Computed values

formula  case  functional  remark  result
amorphous Ga-Zn oxide (Ga:Zn = 1:1)  Ga atom (bonded to 4 O; 3.09 Å from the defect) at an O vacancy (charge 0; the missing O was bonded to 1 Ga and 2 Zn; nearest metals Zn at 1.4 Å, Ga at 1.7 Å, Zn at 1.9 Å, Ga at 3.1 Å and Ga at 3.4 Å)  HSE06 on r2SCAN geometries  such values missed their lab check; a learned potential made the glass  ⁷¹Ga quadrupole coupling C_Q (eQV_zz/h) 11.4 MHz
Si2Cl6* → 2 SiCl3* over Si-terminated NiSi2(111) bearing 5.2 CO per nm²  in-plane cell area 1.15 nm²  harmonic transition-state theory on RPBE//rev-vdW-DF2  only an estimate, as no saddle converged; may be too fast, as any rise to the separated fragments isn't counted; the reactant is unbound in this method, so this means little  200 °C forward rate constant, log10(k/s⁻¹) -7.1; 300 °C forward rate constant, log10(k/s⁻¹) -3.7; 400 °C forward rate constant, log10(k/s⁻¹) -1.4
the gas-phase ligand exchange Cu(P(CH3)3)(acac) + SiH2Cl2 → Cu(P(CH3)3)Cl + SiH2ClOC(CH3)(CHC(CH3)(O))  acac: acetylacetonate  r2SCAN-D4//ωB97X-D3(BJ)  not checked against measurements  activation enthalpy at 298 K relative to the separated reactants on the singlet surface 13.8 kJ mol⁻¹
amorphous indium-zinc oxide (2:1 In:Zn)  Zn atom (bonded to 4 O; 2.91 Å from the defect) at interstitial H (charge -1; as H on metal; nearest metals In at 1.9 Å, In at 2.0 Å, Zn at 2.9 Å, In at 3.1 Å and In at 3.1 Å)  HSE06 on r2SCAN geometries  such values missed their lab check; a learned potential made the glass; usually not the lowest form at this charge; the sign means little, as η is near 1  ⁶⁷Zn NQCC (C_Q) 21.0 MHz
Ge-centred dangling bond with Si₂Ge back-bonds near the SiO2/Si0.5Ge0.5(001) interface with Si0.5Ge0.5 at its own relaxed lattice constant  0.5 Å into the Si0.5Ge0.5 from interface 2, total charge 0, reaction: Ge-H + H′2 → Ge-H′ + HH′  RPBE + transition-state theory with a kT/h prefactor  one path at one site in one model; the same calculation in HSE06 missed its lab check  base-10 logarithm of the zero-point-corrected forward rate in s⁻¹ at 125 °C -11.1; base-10 logarithm of the zero-point-corrected forward rate in s⁻¹ at 400 °C -1.1; log10 k_r (s⁻¹, ZPE-corrected, T = 125 °C) -11.0; log10 k_r (s⁻¹, ZPE-corrected, T = 400 °C) -1.0
AlH(CH3)2* → AlH(CH3)* + CH3* on CH3-precovered (6.6 nm⁻²) Al/Co-terminated CoAl(110)  in-plane cell area 0.91 nm²  harmonic transition-state theory on optB88-vdW//rev-vdW-DF2  the same calculation in rev-vdW-DF2 missed its lab check on clean surfaces' barriers; the layer rearranges into a higher form than its reference, and a lower one may exist; the saddle has no imaginary mode on a rigid slab  200 °C forward rate constant, log10(k/s⁻¹) -1.0; 300 °C forward rate constant, log10(k/s⁻¹) 1.2; 400 °C forward rate constant, log10(k/s⁻¹) 2.9; log10 k_b (s⁻¹ per site, unit coverages) at 300 °C 4.0
amorphous In-Ga-Zn oxide (In:Ga:Zn = 1:1:2)  O atom (bonded to 1 In, 2 Ga and 1 Zn; 3.49 Å from the defect) at interstitial H (charge -1; as H on metal; nearest metals Ga at 1.7 Å, Zn at 1.8 Å, Zn at 2.3 Å, Ga at 2.4 Å and Ga at 3.5 Å)  LAK on r2SCAN geometries  such values missed their lab check; a learned potential made the glass; usually not the lowest form at this charge; the sign means little, as η is near 1  ¹⁷O QCC (C_Q) -1.94 MHz
GaMe3 adsorbed on bare 4H-SiC(11-20)  intact molecule, surface coverage 0.93 nm^-2  rev-vdW-DF2//r2SCAN+rVV10  the same calculation in r2SCAN+rVV10 missed its lab check; partly dissociated, with a bond stretched by over 18%; at best metastable, as a reacted form is lower in r2SCAN+rVV10  adsorption energy, negative when adsorption is favourable -2.34 eV